Simulation summary

Formula & System & Functional & Remark & Result \\
\hline
bare Ru(0001) & reaction Ti(NMe2)4 → Ti(NMe2)3* + NMe2* (Ti(NMe2)4 = tetrakis(dimethylamido)titanium) at a full inhibitor layer of aniline (bound by aniline → C6H6N* + ½ H2; 1.9 per nm²), 1.57 nm² cell, gas at 10 Pa & transition-state theory on r2SCAN+rVV10 & not checked against measurements; from a constrained structure, not a true saddle; the product can fall back, so it assumes a further step that takes 1 s; with estimated vibrations & common logarithm of the net per-site reaction rate in s⁻¹ at 150 °C, competition from other reactions ignored -11.1; common logarithm of the net per-site reaction rate in s⁻¹ at 250 °C, competition from other reactions ignored -12.9; common logarithm of the net per-site reaction rate in s⁻¹ at 350 °C, competition from other reactions ignored -14.0 \\
OH-terminated amorphous SiO₂ (4.1 OH nm⁻²) & reaction O-H* + WCl5 → O-WCl4* + HCl at a full inhibitor layer of (dimethylamino)trimethylsilane (bound by SiMe3(NMe2) + H* → SiC3H9* + C2H7N; 2.8 per nm²), less one molecule per cell,, 1.45 nm² cell, gas at 10 Pa & transition-state theory on HSE06-D3(BJ)//r2SCAN+rVV10 & not checked against measurements; from a constrained structure, not a true saddle; one patch of a glass that a learned potential made; the slab has a lower form; with estimated vibrations & common logarithm of the net per-site reaction rate in s⁻¹ at 250 °C, competition from other reactions ignored 1.4; common logarithm of the net per-site reaction rate in s⁻¹ at 400 °C, competition from other reactions ignored 1.0; common logarithm of the net per-site reaction rate in s⁻¹ at 550 °C, competition from other reactions ignored 0.8 \\
W (110), bare & reaction MoCl5 → MoCl4* + Cl* at a full inhibitor layer of butanethiol (bound by BuSH → C4H9* + S* + ½ H2; 2.7 per nm²), less one molecule per cell,, 1.48 nm² cell, gas at 10 Pa & transition-state theory on rev-vdW-DF2//r2SCAN+rVV10 & not checked against measurements; an unconfirmed saddle; the product can fall back, so it assumes a further step that takes 1 s; with estimated vibrations & common logarithm of the net per-site reaction rate in s⁻¹ at 250 °C, competition from other reactions ignored 1.3; common logarithm of the net per-site reaction rate in s⁻¹ at 400 °C, competition from other reactions ignored 1.2; common logarithm of the net per-site reaction rate in s⁻¹ at 550 °C, competition from other reactions ignored 1.2 \\
OH-terminated amorphous Al₂O₃ (7.2 OH nm⁻²) & reaction [C4H12NSi]* + Mo(cht)(CO)3 → [C4H12NSi]Mo(cht)(CO)2* + CO (Mo(cht)(CO)3 = tricarbonyl(cycloheptatriene)molybdenum) at a full inhibitor layer of bis(dimethylamino)dimethylsilane (bound by SiMe2(NMe2)2 + H* → SiC4H12N* + C2H7N; 1.8 per nm²), less one molecule per cell,, 1.11 nm² cell, gas at 10 Pa & transition-state theory on ωB97M-V//r2SCAN+rVV10 & not checked against measurements; from a constrained structure, not a true saddle; one patch of a glass that a learned potential made; the constraint may raise the top; the slab has a lower form; with estimated vibrations & common logarithm of the net per-site reaction rate in s⁻¹ at 150 °C, competition from other reactions ignored -8.8; common logarithm of the net per-site reaction rate in s⁻¹ at 250 °C, competition from other reactions ignored -7.6; common logarithm of the net per-site reaction rate in s⁻¹ at 350 °C, competition from other reactions ignored -6.7 \\